r2SCAN+rVV10 predicts that Ca5GeSe6 (111) (C2/m) (terminated by Ca2Se2 over CaGeSe2, from the bulk band edges) has an electron affinity (EA) of 2.34 eV.

hybrid DFT (HSE06) predicts that BiNbO4 (100) (C2/c) (terminated by half a layer of Bi over O, from the bulk band edges) has an electron affinity (EA) of 1.85 eV.

DFT (r2SCAN) predicts that zircon GdVO4 (101) (terminated by Gd over 2 O, from the bulk band edges) has an electron affinity (EA) of 2.57 eV.

r2SCAN+rVV10 gives the (01-18) surface of CdZnTeSe (R3m) (ending in ZnTe over CdSe, from the bulk band edges) an electron affinity (EA) of 4.32 eV.

DFT (r2SCAN) gives PbP7 (100) (P2_1/c) (terminated by P over P and Pb, from the bulk band edges) an electron affinity (EA) of 4.41 eV.

hybrid DFT (HSE06) predicts that a (01-1)-oriented surface of BiMgO(AsO4) (P-1) (terminated by O over O, from the bulk band edges) has an electron affinity (EA) of 3.85 eV.

DFT (r2SCAN) predicts that Ba2Cu2CoO2S2 (101) (I4/mmm) (terminated by half a layer of Ba over O, from the bulk band edges) has an electron affinity (EA) of 1.05 eV.

DFT (r2SCAN) predicts that Ru2Ge3 (001) (P-4c2) (terminated by half a layer of Ru over 2 Ge, from the bulk band edges) has an electron affinity (EA) of 3.61 eV.

hybrid DFT (HSE06) predicts that the (001) surface of CaTiF5 (C2/c) (ending in half a plane of CaF over F, from the bulk band edges) has an electron affinity (EA) of 3.27 eV.

hybrid DFT (HSE06) predicts that double perovskite NaNd2IrO6 (001) (terminated by NdO over NdO, from the bulk band edges) (remark: 4f levels left out) has an electron affinity (EA) of 2.68 eV.

hybrid DFT (HSE06) gives the (100) surface of Mg3HgS4 (Pmn21) (ending in MgHgS2 over Mg2S2, from the bulk band edges) an electron affinity (EA) of 3.84 eV.

hybrid DFT (HSE06) predicts that Ba3As4 (100) (Fdd2) (terminated by As over As and 3 Ba, from the bulk band edges) has an electron affinity (EA) of 2.37 eV.